oxygen on V(110) at +1% strain | PET-MAD (a learned potential) | O adsorption energy at 1/4 ML -6.43 eV | O adsorption energy from 1/4 to 1/2 ML -5.77 eV | O adsorption energy from 1/2 to 1 ML -4.84 eV | upright O vibration at 1/4 ML 530 cm⁻¹
O/Be(0001) (ε = +10.5%) | PET-MAD (a learned potential) | O adsorption energy at 1/4 ML -5.68 eV | O adsorption energy from 1/4 to 1/2 ML -6.24 eV | O adsorption energy from 1/2 to 1 ML -6.53 eV | upright O vibration at 1/4 ML 346 cm⁻¹